{"compound": "TlSbPBr", "space_group": "R3m, No. 160", "system": "+1.6% biaxial strain in the (0001) plane", "method": "GGA-PBE", "density of states within about 0.2 eV of the Fermi level [states/eV per atom]": 0.104}
{"compound": "TaMoN2", "space_group": "Imm2, No. 44", "method": "r²SCAN", "density of states within about 0.2 eV of the Fermi level [states/eV per atom]": 0.341, "mean Fermi velocity [10⁵ m/s]": 5.029}